crystal & symmetry & case & method & remark & result & observed \\
\hline
H2Cd2O2BrCl & P3m1 & S substituting for Br, 25% S & DFT (PBEsol) & - & a 3.658 Å; unit cell dimension c 10.54 Å; average distance from the impurity site to the 6 nearest atoms 2.730 Å; ΔV/V (per-atom volumes) -0.695 % & - \\
rhombohedral Al$_2$Mg$_3$O$_6$ & #160 & substitutional Ga on the Mg site (Ga$_{\mathrm{Mg}}$) (site 2 of 3), substitution level 1/12 & DFT (PBEsol) & - & a 3.158 Å; unit cell dimension c 40.50 Å; average distance from the impurity site to the 4 nearest atoms 1.908 Å; ΔV/V (per-atom volumes) 0.880 % & - \\
monoclinic CSi & #8 & neutral C vacancy (V$_{\mathrm{C}}$) (next to 3 C), 30-site supercell, μ_Si at the Si-rich limit & WC & doubtful: it includes the strain energy of another functional's geometry & defect formation energy 1.4 eV & - \\
YSc3AlN5 & Cm & - & DFT (PBEsol) & - & mean bond length at the Sc site for 6-fold coordination 2.241 Å; mean bond length at the Al site for 6-fold coordination 2.189 Å & - \\
SnGeSeTe & R3m & (11-20) surface, 8.4 Å film & HSE06@PBE & - & calculated E$_{gap}$ 1.0 eV & - \\
orthorhombic NbW(0 1 0) slab & #65 & 18.2-Å-thick slab & WC & doubtful: it includes the strain energy of another functional's geometry & γ$_{surf}$ 2.9 J/m2 & - \\
W2GeSi3 & Amm2 & neutral Si vacancy (next to 5 Si and 5 W), 36-atom cell, from the pure elements & rVV10 & doubtful: it includes the strain energy of another functional's geometry & defect formation energy 1.9 eV & - \\
FeSe & P4/nmm & sheet, 2 layers & DFT-LDA & doubtful & near-Fermi-level density of states (DOS, window half-width ≈ 0.2 eV) 0.722 states/eV per atom & - \\
triclinic Mg$_2$N$_3$P$_5$Si$_4$Zn$_2$ & #1 & - & DFT (PBE) & - & mean bond length at the P site for 2-fold coordination 2.247 Å & - \\
trigonal O$_3$Pr$_2$ & #164 & - & HSE06 hybrid DFT & - & magnetic moment 0.8 Bohr magnetons per atom & - \\
tetragonal BP & #119 & substitutional Ge on the B site (Ge$_{\mathrm{B}}$), 1-in-16 doping, with +1.5% equibiaxial strain parallel to (001) & DFT (PBEsol) & doubtful: it includes the strain energy of another functional's geometry & substitutional energy 2.5 eV & - \\
cubic Li(1 1 0) slab & #225 & 7.6-Å-thick slab & DFT (PBEsol) & - & γ$_{surf}$ 0.5 J/m2 & - \\
anatase-type O$_2$Zr(1 1 0) slab & - & 5.6-Å-thick slab & HSE06@PBE & - & E$_{vac}$ − E$_{CBM}$ 2.0 eV & O2Zr (phase not stated): electron affinity = 2.07 eV \\
trigonal Bi$_2$CaMg$_2$(11$\bar{2}$0) slab & #164 & 7.2-Å-thick slab & DFT (PBE) & - & average nearest-neighbour interatomic distance 2.977 Å; separation of the film's two opposite outermost atomic planes 5.250 Å; separation of the closest pair of atoms 2.900 Å & - \\
trigonal Ge$_2$Sn & #164 & substitutional Bi on the Sn site (Bi$_{\mathrm{Sn}}$), substitution level 1/8 & DFT (PBE) & - & a 4.296 Å; unit cell dimension c 10.70 Å; average distance from the impurity site to the 4 nearest atoms 2.863 Å; ΔV/V (per-atom volumes) 1.591 % & - \\
orthorhombic CoFeNi(0 1 0) slab & #44 & 5.3-Å-thick slab & DFT (PBE) & - & magnetic moment 1.8 Bohr magnetons per atom & - \\